We ran DFT-r2SCAN on a neutral Ga vacancy (site 1 of 4) in Ga2AlAs3 (P3m1) (36-atom cell) and found that its mean outward shift of the defect site's first shell of neighbours is -0.180 Å and its largest shift of a host atom is 0.209 Å.

When tetragonal Rh₅Zn₄Si(101) surface (P4/mmm) (11.6 Å thin film) is calculated with DFT-PBEsol, the calculated band gap is 0.0 eV.

We ran DFT-PBEsol on hexagonal In₃P₂As (P6₃mc) and found that its bulk modulus is 63 GPa.

When a neutral Al-on-Ru antisite (next to 4 Al, 9 Cu and 1 Ru) in Ru2Cu7Al3 (P3m1) (36-atom cell, from the pure elements) is calculated with PET-OMat-S (machine-learned potential), the formation energy is -1.3 eV.

We ran vdW-DF2 on a sheet of ScGeBiTe4 (R3m) (1 layer) and found that its mean electron effective mass is 0.74 electron masses.

When tetragonal SrIrSi (P4/nmm) is calculated with DFT-PBEsol, the density of states within about 0.4 eV of the Fermi level is 0.490 states/eV per atom.

We ran DFT-HSE06 on MnRu2RhGa2 (C2/m) (remark: not the ground state) and found that its volume is 14 Å³ per atom.

When the neutral point defect Sc_Hf in cubic ScHf₆N₈ (Fm3̄m) (30-atom simulation cell) is calculated with MVS, the density of states within about 0.4 eV of the Fermi level is 0.137 states/eV per atom.

We ran r2SCAN+D3(BJ) on monoclinic Hf₄ZrSe₈Te₂ (Cm) and found that its volume is 27 Å³ per atom.

We ran DFT (LDA) on monoclinic Si₂CGe(010) surface (C2/m) (7.0 Å thin film) and found that its density of states within about 0.2 eV of the Fermi level is 0.140 states/eV per atom.

When the neutral point defect Va_Cu in tetragonal TiCu₄ZnAl₂ (P4/mmm) (32-atom simulation cell) is calculated with r2SCAN+D3(BJ)-ATM, the density of states within about 0.4 eV of the Fermi level is 0.410 states/eV per atom.

When the neutral point defect Va_Zn (9-fold site) in hexagonal SrMg₆Zn₄ (P6̄m2) (33-atom simulation cell) is calculated with TM, the density of states within about 0.4 eV of the Fermi level is 0.401 states/eV per atom.

When triclinic BaNi₃Ga₂(001) surface (P1̄) (13.9 Å thin film) is calculated with DFT-HSE06 (remark: doubtful: it includes the strain energy of another functional's geometry), the surface energy is 0.7 J/m².

We ran DFT-r2SCAN on the (110) surface of Hf8Sn (I4/mmm) (13.4 Å film) and found that its surface energy is 2.1 J/m².

When Pt3Al (Pm-3m) is calculated with HSE12s, the calculated band gap is 0.0 eV.

When the neutral point defect Va_Ge in monoclinic Sc₄GeAsTe₂ (P2/m) (32 atoms per supercell, pure elements as reference) is calculated with DFT (LDA) (remark: doubtful: it includes the strain energy of another functional's geometry), the formation energy is 3.0 eV.